DFT results

crystal & space group & case & functional & remark & result \\
\hline
gaseous Ta(CH3O)5 & - & p = 10 Pa, p(N$_2$) = 100 Pa & unimolecular rate theory on ωB97M-V//PBE0-D3(BJ) & this method missed its lab check on main-group rates; faster routes may be missing & common logarithm of the total one-step unimolecular decomposition rate constant, in s⁻¹, at 100 °C -18.4; common logarithm of the total one-step unimolecular decomposition rate constant, in s⁻¹, at 200 °C -10.2; common logarithm of the total one-step unimolecular decomposition rate constant, in s⁻¹, at 300 °C -5.4; common logarithm of the total one-step unimolecular decomposition rate constant, in s⁻¹, at 400 °C -2.7; temperature for a total one-step unimolecular decomposition rate of 0.01 s⁻¹ 430 °C \\
wurtzite AlN with Sr on 8.33% of the cation sites and Zr on 8.33% of the cation sites & - & stress-free, one quasi-random Al40Sr4Zr4N48 cell & r²SCAN+rVV10 & this method missed its lab check & ε$_∞$ perpendicular to c 4.78; ε$_{zz}$^∞ (z ∥ c) 4.98 \\
amorphous SiO$_2$ with 4.1×10¹⁴ OH/cm² & - & reaction Ru(tmm)(CO)3 → Ru(tmm)(CO)2* + CO (Ru(tmm)(CO)3 = tricarbonyl(trimethylenemethane)ruthenium) at a full inhibitor layer of (tert-butyl)(dimethylamino)dimethylsilane (bound by SiMe2(tBu)(NMe2) + H* → SiC6H15* + C2H7N; 2.1 per nm²), cell footprint 1.45 nm², gas pressure set to 10 Pa & transition-state theory on HSE06-D3(BJ)//r²SCAN+rVV10 & not checked against measurements; from a constrained structure, not a true saddle; one patch of a glass that a learned potential made; the slab has a lower form; with estimated vibrations & log10 of the net rate per site in s⁻¹ at 150 °C, for this reaction in the absence of competing ones -20.6; log10 of the net rate per site in s⁻¹ at 250 °C, for this reaction in the absence of competing ones -16.9; log10 of the net rate per site in s⁻¹ at 350 °C, for this reaction in the absence of competing ones -14.4 \\
a-WO$_3$ with 4.1 OH/nm² (W native oxide model) & - & butylphosphonic acid adsorbed, supercell area of 1.46 nm² & transition-state theory on ωB97M-V//r²SCAN+rVV10 & not checked against measurements; one patch of a glass that a learned potential made & Arrhenius activation energy E$_a$,des for desorption of the intact molecule, T = 250 °C 1.56 eV; log10 of the rate constant for non-dissociative desorption in s⁻¹ at 150 °C 1.3; log10 of the rate constant for non-dissociative desorption in s⁻¹ at 250 °C 4.9; log10 of the rate constant for non-dissociative desorption in s⁻¹ at 350 °C 7.3; log10 of the rate constant for non-dissociative desorption in s⁻¹ at 450 °C 9.0 \\
low-density amorphous structure of InGaZnO$_4$ at 5.53 grams per cubic centimetre & - & O atom (bonded to 1 Ga and 2 Zn; 2.78 Å from the defect) at an O vacancy (charge 0; the missing O was bonded to 1 In and 2 Ga; nearest metals Ga at 1.5 Å, In at 1.7 Å, Ga at 2.5 Å, Zn at 3.3 Å and In at 3.4 Å) & LAK on r²SCAN geometries & such values missed their lab check; a learned potential made the glass & NQCC C_Q for ¹⁷O 4.71 MHz \\
thermal ALD of NiAl on Al/Ni-terminated NiAl(110) from Ni(CH2CHCH2)Cp, then Al(N(CH3)2)3, then H2 & - & doses: 10 Pa for 2 s then 100 Pa for 10 s then 100 Pa for 10 s, with 5 s purges & a mean-field microkinetic model on r²SCAN+rVV10//rev-vdW-DF2 (worse than guessing on published processes) & this model missed its lab check; the model has no sink for the precursor's carbon, so any that stays limits growth; self-limited growth, off the film's composition, with solid C favoured & net growth per cycle (GPC) of Al at 300 °C 3.7 atoms/nm²; net growth per cycle (GPC) of Ni at 300 °C 0.65 atoms/nm²; net growth per cycle (GPC) of Al at 400 °C 26 atoms/nm²; net growth per cycle (GPC) of Ni at 400 °C 0.62 atoms/nm² \\
gaseous Hf(MeCp)⁺ & - & singlet, cation of: (methylcyclopentadienyl)hafnium & ωB97X-D3(BJ) & a ground state's spin is unsure & zero point energy (ZPE) 3.062 eV \\
Mg interstitial in a-Zr$_2$Al$_2$O$_7$ & - & q = +2, midgap Fermi level, mean over the most stable site in each supercell & r²SCAN+rVV10 on r²SCAN geometries & not checked against measurements; a learned potential made the glass & incorporation energy with respect to bulk Mg -2.98 eV; solution energy relative to a free Mg atom -4.79 eV \\
loss of one H atom from adsorbed Si$_2$H$_6$ to the Ru(0001) surface, leaving SiH$_3$SiH$_2$* and H*, at an oxygen precoverage of 11.8 atoms per nm² & - & A = 1.02 nm² & harmonic transition-state theory on RPBE//rev-vdW-DF2 & - & lg(k$_{rev}$/s⁻¹) at 300 °C, site-normalised, unit coverages 8.0 \\
zinc-blende SiGe & F-43m & interstitial B, an ordered alloy, in its lowest form at each charge & DD-r²SCAN & not checked against measurements & transition level (−/+) above E$_v$ 0.61 eV; pressure coefficient of ε(+1/-1) − E$_V$ 9 meV/GPa; ∂(E$_{CBM}$ − ε(+1/-1))/∂P -26 meV/GPa \\
Si(100)-(2×1), with one H on each dimer atom & - & band of the C-H stretch of CH2 bonded to C and N (the higher in wavenumber of 2 such; 2 modes per cell) at the reacting site after the step Si-H* + Hf(NEtMe)4 → Si-Hf(NEtMe)3* + HNEtMe, 1.2 nm² cell & rev-vdW-DF2 & not checked against measurements; the product may have lower forms & infrared intensity I$_⊥$ (per cell, field perpendicular to the surface plane) 2.2 km/mol \\
bare Cu(111) facet & - & reaction F* + H* → HF (ligand's removal by adsorbed hydrogen; following HF → F* + H*), surface supercell of 0.88 nm² & rev-vdW-DF2//r²SCAN+rVV10 & not checked against measurements & activation energy E$_a$ 1.05 eV; backward barrier from the adsorbed products 0.88 eV \\
hydroxylated α-Al$_2$O$_3$ (0001) facet with bridge-bonded OH at a surface concentration of 15.3/nm² & - & intact adsorbed MoOCl4, coverage = 0.73/nm2 & r²SCAN on r²SCAN+rVV10 geometries & a bond of the surface opens & adsorption-induced vacuum level shift ΔE$_{vac}$ (relative to the surface without adsorbate) 1.41 eV \\
gas-phase dissociative electron attachment e⁻ + SiHEt → SiH + C2H5⁻ & - & - & r²SCAN-D4//ωB97X-D3(BJ) & not checked against measurements & thermochemical threshold at 0 K 3.17 eV \\
a-In-Zn-O (cation ratio In:Zn = 5:1) & - & O atom (bonded to 3 In and 1 Zn; 3.35 Å from the defect) at an O vacancy holding two H (charge 0; as two H on metals; the missing O was bonded to 3 In; nearest metals In at 2.0 Å, In at 2.1 Å, In at 2.3 Å, In at 2.8 Å and In at 3.3 Å) & DFT-r2SCAN & not checked against measurements; a learned potential made the glass; with the core hole its sign may differ & O 1s XPS binding energy shift (initial-state approximation) referenced to the mean of all O sites in the defect-free film -0.49 eV; O 1s BE shift (initial state only, same atom, defective minus pristine) 0.01 eV \\
amorphous Ta2O5 with 4.7 OH per nm² & - & reaction [C2H3O2]* + HfCl4 → Cl* + [C2H3O2]HfCl3* at a full inhibitor layer of acetic acid (bound by AcOH + OH* → C2H3O2* + H2O; 3.9 per nm²), less one molecule per cell,, 1.27 nm² cell & r²SCAN+rVV10 & not checked against measurements; from a constrained structure, not a true saddle; one patch of a glass that a learned potential made; the slab has a lower form & energy of the transition state with respect to the separated reactants -1.88 eV; activation energy E$_a$ referenced to the adsorbed state 0.16 eV \\
isolated slab with 6 metal-atom layers built from bulk ferroelectric Pca21 HfO$_2$ in the (001) orientation & - & P along c, 1 F⁻ added to the P+ surface and 1 H⁺ to the P− surface per 26 Å² & r²SCAN on r²SCAN+rVV10 geometries & not checked against measurements; rough, as the bare film leaves this phase & reaction energy relative to the bare film per pair of charges added to the surfaces, with uptake of HF (negative if favorable) -0.948 eV \\
W (110), bare & - & reaction Mo(NMe2)4 → Mo(NMe2)3* + NMe2* (Mo(NMe2)4 = tetrakis(dimethylamido)molybdenum) at a full inhibitor layer of (dimethylamino)trimethylsilane (bound by SiMe3(NMe2) → SiC5H14N* + ½ H2; 2.0 per nm²), supercell area of 1.48 nm² & r²SCAN+rVV10 & not checked against measurements; a product has no bond to the surface, and might desorb; the inhibitors move aside, over an unknown barrier & reaction energy to the adsorbed products, relative to the separated reactants 0.50 eV \\
monoclinic ZrO$_2$ & P2$_1$/c & v$_{\mathrm{Zr}}$-H$_{\mathrm{i}}$ complex, charge -3, atom: Zr with 7 O at 1.95 to 2.38 Å, 3.0 Å from the defect & DFT-r2SCAN & - & Zr Bader charge q (ground state) 2.63 e; Δq$_{Bader}$(Zr) relative to the pristine bulk -0.03 e \\
N ingress at the Si-terminated (111) face of NiSi$_2$ & - & 2.0 N nm⁻², initial state: lowest-energy site ≤ 2.58 Å deep, final state: lowest-energy site 2.58–5.16 Å deep & rev-vdW-DF2 & not checked against measurements; a whole plane shifted sideways, so it may depend on the slab's size & effective barrier for the overall process, ZPE not included 0.72 eV; zero-point vibrational energy (ZPVE) correction to the barrier height -0.04 eV; pre-exponential factor at 300 °C 9.4e+12 s⁻¹ \\
zinc-blende GaAs & F-43m & v$_{\mathrm{Ga}}$-H$_{\mathrm{i}}$ complex, charge -1, spin 1/2, about Cs symmetry, nucleus: As with 4 Ga at 2.45 to 2.47 Å, 4.14 Å from the atom with the most spin, mean of 2 alike & PBEsol on HSE06 geometries & probably depends on the cell's size & N↑ − N↓ in the atom's Voronoi cell 0.024 electrons \\
one Ir atom on free-standing graphene with a divacancy whose 4 rim atoms each carry one H & - & - & RPBE on r²SCAN+rVV10 geometries & the same calculation in r2SCAN+rVV10 missed its lab check; a lower state that displaces an atom of the sheet isn't counted & adsorption energy at the most stable site, relative to the isolated atom (positive = bound) 3.18 eV; energy at the global minimum site vs. adatom on the pristine sheet -2.53 eV \\
Li + Si system (two neutral atoms in free space) & - & lowest state found, E$_{int}$/V$_{nn}$, with V$_{nn}$ the nuclear repulsion energy & scalar-relativistic r²SCAN & not checked against measurements & screening function at an interatomic distance of 0.6 Å 0.0900; screening function at an interatomic distance of 0.7 Å 0.0636; screening function at an interatomic distance of 0.8 Å 0.0461; screening function at an interatomic distance of 0.9 Å 0.0345; screening function at an interatomic distance of 1 Å 0.0267; screening function at an interatomic distance of 1.1 Å 0.0210 \\
gaseous Mn(CO)⁻ & - & quintet, anion of: carbonylmanganese & PBE0-D3(BJ)//ωB97X-D3(BJ) & - & electronic energy of the septet state with respect to the quintet state 0.31 eV \\